h-BN (space group P6_3/mmc), N vacancy paired with Si on the B site, at the measured lattice, charge +2, atom: B with 2 N at 1.39 to 1.40 Å, 1.5 Å from the defect / r²SCAN (remark: the vacancy's electrons may be shared out unevenly) / ground-state partial charge on boron from Bader analysis: 1.82 e / defect-induced change in the Bader charge on boron: -0.40 e
an extra B atom in amorphous Ti37Al27C36, in one cell, at the highest saddle of the easiest endless path, with nearby atoms Al 2.06, Al 2.10, Ti 2.20, Al 2.31 Å away / r²SCAN (remark: a learned potential made the glass) / Bader effective charge of B: -2.95 e / approximate volume change per added B atom: 5.1 Å^3 / max. host atom displacement (Al moves most): 0.42 Å